{"formula": "Mo(110) (clean) vs. a-SiO2 (4.1 OH nm⁻²)", "case": "initial uptake of bis(2,4-dimethylpentadienyl)ruthenium with no inhibitor, precursor gas at 10 Pa", "xc": "transition-state theory on r2SCAN+rVV10 (no better than guessing on published processes)", "remark": "this method missed its lab check on sticking probabilities; first steps on ideal surfaces, not a film's selectivity; one patch of a glass that a learned potential made; the slab has a lower form; this approach missed its lab check on selectivity; uptake on Mo(110) may be too high; uptake on SiO2 is rough", "log10(R_Mo(110)/R_SiO2) for uptake at 150 °C": 9.6, "log10(R_Mo(110)/R_SiO2) for uptake at 250 °C": 7.8, "log10(R_Mo(110)/R_SiO2) for uptake at 350 °C": 7.3}